{"compound": "Mo(C6H6)2 on OH/H-terminated Si(100)-(2×1), one of each per dimer, with the OH groups all on one side of the dimer row", "system": "non-dissociative adsorption, θ = 0.85 nm⁻²", "method": "r²SCAN+rVV10", "remark": "the gap nearly closes, so it's sensitive to the cell and method", "Q_Bader(adsorbate), net [e]": 0.07, "ΔE_vac on adsorption [eV]": -0.35}